| Formula | Symmetry | System | Method | Remark | Lowest q = 0 optical phonon frequency ν_opt (minus sign if imaginary) [cm⁻¹] |
|---|---|---|---|---|---|
| cobalt nickel germanide (Co2NiGe) | No. 123 | - | HSE06 | doubtful | 162.6 |
| In2ZnSnSe4 | I-42m | - | PBEsol | - | -32.44 |
| C10H2CuF12O4 | No. 2 | at 3 GPa | r²SCAN+D3(BJ) | - | 43.50 |
| beryllium silver tin sulfide (BeAg2SnS4) | No. 121 | - | PET-MAD-S 1.6 (machine-learned potential) | - | 51.69 |
| WTa5Ag2 intermetallic | No. 115 | - | HSE06 | - | -44.49 |
| lanthanum indium nitride (La3InN2) | No. 194 | - | PET-OMat-S (machine-learned potential) | - | 17.61 |
| NbAg4 | I4/m | - | HSE06 | - | 112.0 |
| Cu5Co3Ni6 intermetallic | No. 8 | - | EAM (force field) | - | 79.86 |